DFT results

a-InGaZnO$_4$ obtained at a quenching rate of 270 K ps⁻¹, O atom (bonded to 1 In, 1 Ga and 2 Zn at 1.89 to 2.17 Å), non-defective cell, melt-quench realization 6 by HSE06 on r2SCAN geometries (remark: such values missed their lab check; a learned potential made the glass) → ¹⁷O quadrupolar coupling constant C_Q 1.93 MHz
CH$_2$CHCH$_2$O(ads) on Co(0001) by RPBE//rev-vdW-DF2 (remark: the same calculation in rev-vdW-DF2 missed its lab check) → ΔE$_{form}$ with CH$_4$, H$_2$O and H$_2$ gases as the energy reference 4.13 eV
gaseous RhCl4, name: rhodium tetrachloride by ωB97M-V//ωB97X-D3(BJ) → energy change of the anion on relaxation from the neutral geometry -0.62 eV
SiCl$_4$ on free-standing monolayer MoS$_2$ with 1/16 of the top-layer S atoms removed, adsorbed without dissociation, 0.72/nm² by r2SCAN+rVV10 → q$_{ads}$ (Bader, net) -0.01 e, vacuum level shift upon adsorption -0.06 eV
gas-phase reaction BBr3(NH2Me) → BBr3 + MeNH2 by CCSD(T)//PBE0-D3(BJ) → DH_298 (bond dissociation enthalpy) 140.9 kJ mol⁻¹
amorphous-phase In$_2$O$_3$, In atom (bonded to 5 O; 3.17 Å from the defect) at an O vacancy holding one H (charge -1; as H on metal; the missing O was bonded to 3 In; nearest metals In at 2.1 Å, In at 2.4 Å, In at 2.5 Å, In at 3.2 Å and In at 3.6 Å) by LAK on r2SCAN geometries (remark: such values missed their lab check, which had only other elements; a learned potential made the glass; it may ionize in a larger cell; metals trap two of the electrons, and in HSE06 such forms are almost never as stable as charge +1; includes a lasting rearrangement of the glass) → indium-115 quadrupolar coupling C_Q 186 MHz
capture of a free electron by vapor-phase TiF$_4$(AsH$_3$) with dissociation to TiF$_4$⁻ + AsH$_3$ by ωB97M-V//ωB97X-D3(BJ) (remark: not checked against measurements) → thermodynamic threshold (T = 0 K) -1.65 eV
gaseous Te(NH2)2, name: diamidotellurium by ωB97M-V without VV10//ωB97X-D3(BJ) (remark: not checked against measurements) → electronic contribution to the mean static polarizability 8.93 Å3
aqueous reaction of HCl with [Ga(OH)$_3$-NH$_2$]⁻, a cluster representing GaN in base, to break the Ga-N bond, pathway with the new ligand coordinating to the metal first, 3 additional explicit waters, preformed etchant complex at 1 mol/L by ωB97M-V/C-PCM//B3LYP-D4 (remark: this method missed its lab check; the metal has fewer neighbors than in many solids, so may react far more easily than its film; the metal may hold too few waters; ωB97M-V's barriers on metals are below measured ones) → Gibbs energy of activation at 25 °C taken as the largest increase from the reactants or any preceding minimum 27.1 kJ mol⁻¹, log10 of the pseudo-first-order Eyring rate constant per bond in s⁻¹ at 25 °C and 1 mol/L preassociated etchant 8.0
reaction Ti(N(CH3)2)2CpN* → Ti(N(CH3)2)CpN* + N(CH3)2* on N/Ti-terminated TiN(100) by harmonic transition-state theory on optB88-vdW//rev-vdW-DF2 (remark: the same calculation in rev-vdW-DF2 missed its lab check on barriers; the saddle has no imaginary mode on a rigid slab; the barrier may be too low, as DFT didn't follow the whole path) → lg(k$_{fwd}$/s⁻¹) at 200 °C 7.4, lg(k$_{fwd}$/s⁻¹) at 300 °C 8.3, lg(k$_{fwd}$/s⁻¹) at 400 °C 8.9, log10 of the reverse rate coefficient in s⁻¹ per surface site at 300 °C, for unit coverages of the reacting species 2.4
gas-phase reaction NiCl2 + NH3 → NiCl(NH2) + HCl by CCSD(T)//PBE0-D3(BJ) (remark: not checked against measurements; the program warned about an electronic state; a large T1 diagnostic) → ΔH(298 K) of reaction 62.4 kJ mol⁻¹
gaseous Rh(SiH3)(CO)3, name: tricarbonyl(silyl)rhodium by ωB97X-D3(BJ) → max. bond angle C-Rh-Si 179 degrees
H_i in a-In-Zn-O (In:Zn = 1:1), structure 6, 162 atoms per cell by hybrid DFT (HSE06) (remark: a learned potential made the glass; not checked against measurements; the RPA puts such levels lower in energy; the trap may ionise in a larger cell) → energy separation E$_C$ − E$_T$ for the +1/-1 transition between the lowest-energy sites of the two charge states -0.63 eV
CH$_2$I⁻ + CF$_3$ fragmentation channel in DEA to gaseous CF$_3$CH$_2$I, parent molecule: 1,1,1-trifluoro-2-iodoethane by PBE0-D3(BJ)//ωB97X-D3(BJ) (remark: not checked against measurements) → thermodynamic threshold (T = 0 K) 2.95 eV
gas-phase electron-impact dissociative ionization e + Rh(C$_2$H$_4$)(CO) → Rh(C$_2$H$_4$)⁺ + CO + 2e by B2GP-PLYP-D3(BJ)//ωB97X-D3(BJ) (remark: not checked against measurements) → thermodynamic threshold (T = 0 K) 9.06 eV
amorphous Si$_3$N$_4$, surface groups: 4.3 NH$_2$/nm² + 4.3 NH/nm², reaction N-H* + MoCl5 → N-MoCl4* + HCl at a full inhibitor layer of butanoic acid (bound by nPrCOOH + NH2* → C4H7O2* + NH3; 4.3 per nm²), in-plane cell area 1.16 nm² by rev-vdW-DF2//r2SCAN+rVV10 (remark: not checked against measurements; from a constrained structure, not a true saddle; its edge-sharing tetrahedra may be unusually reactive; its electronic state is in doubt; one patch of a glass that a learned potential made; the slab has a lower form) → ΔE‡ (from the adsorbed state) 1.91 eV
gaseous HfCp2(OH)2⁺, doublet, cation of: bis(cyclopentadienyl)dihydroxohafnium by ωB97X-D3(BJ) → zero-point vibrational energy 5.271 eV
adsorbed AlBr(CH$_3$CH(CH$_2$)CH$_3$)3 on the aluminum-terminated (110) surface of Al$_3$Ti by rev-vdW-DF2 → total net Bader charge summed over the adsorbate atoms -0.92 e, work-function difference between the surface with and without the adsorbate, one adsorbate per 1.87 nm² 0.23 eV, maximum harmonic vibrational wavenumber of the adsorbate 3002 cm-1
electron-impact ion-pair formation from gas-phase C(OH) giving C⁺ + OH⁻ by PBE0-D3(BJ)//ωB97X-D3(BJ) (remark: not checked against measurements) → thermodynamic threshold (T = 0 K) 15.57 eV
SiH$_4$ on the bare TiC(100) surface, adsorbed without dissociation, 0.82/nm² by RPBE (remark: the same calculation in r2SCAN+rVV10 missed its lab check; at best metastable, as a reacted form is lower in r2SCAN+rVV10) → adsorption energy E$_{ads}$ (negative = exothermic) 0.07 eV
gas-phase dissociative electron attachment e⁻ + ZnMe(SH) → Zn(SH)⁻ + CH3 by B2GP-PLYP-D3(BJ)//ωB97X-D3(BJ) (remark: not checked against measurements) → thermodynamic threshold (T = 0 K) 1.35 eV
amorphous In-Ga-Zn oxide (In:Ga:Zn = 2:1:1), O atom (bonded to 2 In and 1 Ga at 1.82 to 2.17 Å) (the lower in coupling of 2 such), defect-free, quenched sample 5 by LAK on r2SCAN geometries (remark: such values missed their lab check; a learned potential made the glass) → ¹⁷O quadrupolar coupling constant C_Q 4.31 MHz
an isolated pair of neutral B and Na atoms, lowest electronic state found, spin-unrestricted by scalar-relativistic r2SCAN → net number of unpaired spins at a separation of 0.6 Å 2, net number of unpaired spins at a separation of 0.7 Å 2, net number of unpaired spins at a separation of 0.8 Å 2, net number of unpaired spins at a separation of 0.9 Å 2, net number of unpaired spins at a separation of 1 Å 2, net number of unpaired spins at a separation of 1.1 Å 2
(101) face of low cristobalite (SiO$_2$), initially with 4.9 surface F atoms/nm², following HF uptake of 0.6 molecules/nm², 1.63 nm² slab cell by r2SCAN+rVV10 (remark: a rebuilt layer, which a real surface needn't reach) → initial mean Bader charge on lifted surface O with 1 bonds to added H -1.68 e, post-modification mean Bader charge, lifted surface O bonded to 1 added H -1.44 e, average pre-modification O–Si bond distance over the unbroken backbonds of lifted surface O coordinated to 1 added H 1.615 angstrom, average post-modification O–Si bond distance over the unbroken backbonds of lifted surface O coordinated to 1 added H 1.607 angstrom